Compound & Symmetry & Case & Method & Remark & Result \\
\hline
Pt$_{2}$SnSiS$_{2}$ & P2$_{1}$, #4 & - & r2SCAN & - & ΔH$_{f}$ -0.71 eV per atom \\
Pb$_{2}$SnSTe$_{2}$ & P3m1, #156 & -0.8% (0001) biaxial strain & LDA & doubtful: the gap is so narrow that the bands may be crossed or inverted & calculated electronic band gap 0.04 eV \\
AgLi4NBr2 & R-3m & - & r2SCAN+D4 & doubtful: it includes the strain energy of another functional's geometry & ΔH$_{f}$ -0.84 eV per atom \\
CsGaS$_{2}$ & C2, #5 & - & PBEsol & without LO-TO splitting & maximum zone-center phonon frequency (no LO-TO splitting) 390 cm-1 \\
Mg$_{2}$RuIn$_{3}$ & R$\bar{3}$m, #166 & - & HISS & - & elastic stiffness c33 186.2 GPa; elastic stiffness c44 56.94 GPa; largest normal-mode wavenumber at the simulation cell's Brillouin-zone center 270.5 cm-1; VRH Poisson's ratio 0.303; longitudinal wave speed c$_{L}$ in a polycrystal 4.485 km s⁻¹; polycrystalline transverse sound velocity 2.383 km s⁻¹ \\
NiCu3Ga2 & P-3m1 & - & PET-OMat-S (machine-learned potential) & - & ΔH$_{f}$ 0.03 eV per atom \\
moncheite (platinum ditelluride) & - & +0.5% uniaxial strain parallel to [11$\bar{2}$0] & optB86b-vdW & - & density of states within about 0.2 eV of the Fermi energy 0.429 states/eV per atom; Fermi velocity averaged over the Fermi surface 5.672 10⁵ m/s; strain energy 0.173 meV/atom; uniaxial stress (tension positive) 0.536 GPa \\
LaCu$_{2}$Au & P4/mmm, #123 & - & PET-OMAD-S (machine-learned potential) & doubtful: it relaxed to a cell whose proportions differ from the given one's by over 8%; without LO-TO splitting & maximum zone-center phonon frequency (no LO-TO splitting) 151 cm-1 \\
AlBAs$_{2}$ & P$\bar{4}$m2, #115 & +1.5% (001) biaxial strain & PET-MAD-S 1.6 (machine-learned potential) & - & strain energy 4.485 meV/atom; mean in-plane normal stress in the tension-positive convention 2.561 GPa \\
Ru$_{5}$Ni & P$\bar{6}$m2, #187 & +3.6% uniaxial strain parallel to [1$\bar{1}$00] & r2SCAN & - & average volume per atom 13.3 Å³ per atom \\
Nb$_{2}$VRh & P4/mmm, #123 & biaxially strained by +4.5% in the (001) plane, cell otherwise fixed & PBEsol & - & density of states within about 0.2 eV of the Fermi energy 0.982 states/eV per atom; Fermi velocity averaged over the Fermi surface 2.890 10⁵ m/s; strain energy 84.24 meV/atom; mean in-plane normal stress in the tension-positive convention 17.59 GPa \\
CsNa$_{2}$BiBr$_{6}$ & R3, #146 & -1.2% (0001) biaxial strain & PBEsol & - & average volume per atom 34.3 Å³ per atom \\
Ti$_{4}$Mo & I4/m, #87 & - & EAM (force field) & - & minimum optical phonon frequency ω$_{min}$ at the Γ point (imaginary modes negative) 153.1 cm-1 \\
Zr$_{4}$LiAg & P4/mmm, #123 & - & GAM & - & density of states within about 0.4 eV of the Fermi energy 0.815 states/eV per atom \\
CdAuSn & F$\bar{4}$3m, #216 & - & HSE06 & - & density of states within about 0.2 eV of the Fermi energy 0.274 states/eV per atom; Fermi velocity averaged over the Fermi surface 12.67 10⁵ m/s \\
silver indium selenide & R$\bar{3}$m, #166 & - & r2SCAN & - & minimum optical phonon frequency ω$_{min}$ at the Γ point (imaginary modes negative) 34.39 cm-1 \\
BaRu$_{2}$BP & I4mm, #107 & - & vdW-DF & - & density of states within about 0.2 eV of the Fermi energy 0.246 states/eV per atom \\
CdGa$_{4}$Sb$_{4}$Se & R3m, #160 & - & MS0 & - & average volume per atom 28.9 Å³ per atom \\
Ga$_{6}$PAs$_{3}$Sb$_{2}$ & P$\bar{4}$m2, #115 & - & PBEsol & - & average volume per atom 24.1 Å³ per atom \\
Hf$_{2}$TiSe$_{4}$Te$_{2}$ & P3m1, #156 & [11$\bar{2}$0]–[0001] shear strain: +4.5% & r2SCAN+D3(BJ) & - & ⟨d$_{NN}$⟩ 2.670 Å; smallest first-neighbour distance of hafnium 2.640 Å; longest center-to-vertex distance in the Hf coordination polyhedron 2.870 Å \\
ordered Hf$_{0.5}$Zr$_{0.5}$Rh$_{3}$ & P4/mmm, #123 & - & PET-OMat-S (machine-learned potential) & without LO-TO splitting & maximum zone-center phonon frequency (no LO-TO splitting) 207 cm-1 \\
Ti$_{3}$Ni$_{2}$Ag$_{3}$ & P$\bar{6}$2m, #189 & - & HSE06 & - & ΔH$_{f}$ -0.09 eV per atom \\
FrKCl$_{2}$ & R$\bar{3}$m, #166 & - & PET-MAD-S 1.6 (machine-learned potential) & - & ΔH$_{f}$ -2.16 eV per atom \\
Y2GeS & R-3m & - & r2SCAN+SOC & - & ΔH$_{f}$ -1.72 eV per atom \\
YHAt2 & P63/mmc & - & TASK & - & conduction-band effective mass 0.76 m0 \\
Hf$_{2}$V$_{3}$Pt & R$\bar{3}$m, #166 & -1.5% uniaxial strain parallel to [0001] & HSE06 & - & minimum optical phonon frequency ω$_{min}$ at the Γ point (imaginary modes negative) 116.5 cm-1 \\
CoRh4Al5 & P4/m & - & r2SCAN & - & average volume per atom 12.8 Å³ per atom \\
In$_{4}$SnO$_{8}$ & C2/m, #12 & -2.4% strain along the [001] axis, no transverse cell relaxation & PBEsol & without LO-TO splitting & maximum zone-center phonon frequency (no LO-TO splitting) 697 cm-1 \\
WRu$_{3}$ & Pm$\bar{3}$m, #221 & - & HSE06 & - & minimum optical phonon frequency ω$_{min}$ at the Γ point (imaginary modes negative) 98.13 cm-1 \\
Cs$_{2}$GeCl$_{5}$I & I4mm, #107 & -0.75% (110) biaxial strain & optB88-vdW & - & calculated electronic band gap 1.02 eV \\
GeNb$_{2}$GaSb$_{2}$ & P$\bar{4}$m2, #115 & - & PET-OMat-S (machine-learned potential) & - & bulk modulus B$_{0}$ 113 GPa \\
Al$_{6}$BAs$_{7}$ & R3m, #160 & - & LC-ωPBE & doubtful: the result may have an error that comes from the set-up or the analysis & calculated electronic band gap 9.52 eV \\